Calculated properties

We ran r²SCAN on orthorhombic NNbZn (#25) and found that its density is 7.70 g/cm³, its energy above competing phases is 119 meV/atom, its cohesive energy is 5.00 eV/atom and its states at Fermi level is 0.15 per eV per atom. When hexagonal FeGeSc (#189) (spin-unpolarized) is calculated with r²SCAN, the density is 6.39 g/cm³, the cohesive energy is 4.58 eV/atom and the states at Fermi level is 0.37 per eV per atom.